First-principles data

orthorhombic FePd4Pt3 in Pmmn by DFT-r2SCAN => average atomic basin volume of iron from Bader analysis 9.9 Å3, average atomic basin volume of palladium from Bader analysis 14.9 Å3, average atomic basin volume of platinum from Bader analysis 16.4 Å3
tetragonal Ag2F6Fe in P4_2/mnm by r²SCAN+U => theoretical density 5.03 g/cm^3
monoclinic RhSc5 in C2/m by DFT-r2SCAN => elastic modulus c46 -4.9 GPa
triclinic Cr3MnO24P6 in P1 by r²SCAN+U => effective mass of electrons at an angle of 12° to [1−1−1] 3.1 m_0, effective mass of electrons at an angle of 7° to [01−1] 8.0 m_0, effective mass of electrons at an angle of 11° to [111] 8.7 m_0
Fe4Al3B2 in P4/mmm by DFT-r2SCAN (remark: metallic, and in good metals electrons carry most of the heat) => bulk-to-shear modulus ratio 1.34, longitudinal wave speed c_L 7.94 km/s, transverse acoustic velocity 4.86 km/s, average sound velocity 5.36 km/s, θ_Debye 739 K, κ_min 2.1 W m-1 K-1
monoclinic PaPm2Rb2S6 in C2/m by r²SCAN+rVV10 => effective mass of electrons at an angle of 19° to [101] 1.1 m_0, b-axis electron effective mass 1.3 m_0, effective mass of electrons at an angle of 12° to [10−1] 1.6 m_0
BiRuF6 in R-3 by DFT-r2SCAN => B_0 22 GPa
NiGaS2 in P-4m2 by DFT-r2SCAN => modulus of elasticity in shear 37.7 GPa, tensile modulus 99.2 GPa, Poisson's ratio 0.32, theoretical density 4.46 g/cm^3, K 89.3 GPa, A_U 0.82
tetragonal FeGa2Pt4Zn in P4/mmm by DFT-r2SCAN => average atomic basin volume of iron from Bader analysis 9.8 Å3, average atomic basin volume of platinum from Bader analysis 18.6 Å3, average atomic basin volume of zinc from Bader analysis 10.1 Å3, average atomic basin volume of gallium from Bader analysis 10.7 Å3
tetragonal K2MgSiTe4 in I-42m by r²SCAN+rVV10 => principal component of the electric field gradient at the potassium site 1.88 ×10²¹ V/m², EFG asymmetry (K) 0.53, unsigned quadrupole coupling constant (QCC) of K 2.75 MHz, highest zero-field quadrupole resonance frequency of the K nuclei 1.44 MHz, principal component of the electric field gradient at the magnesium site -0.72 ×10²¹ V/m², EFG asymmetry (Mg) 0.00
TaNb2Si6 in C222 by DFT-r2SCAN => B_0 188 GPa
α-OsP4 by DFT-r2SCAN => b-axis electron effective mass 0.43 m_0, electron effective mass along a direction 12° from [100] 0.50 m_0, m_e* at 12° from the ab-plane normal 0.99 m_0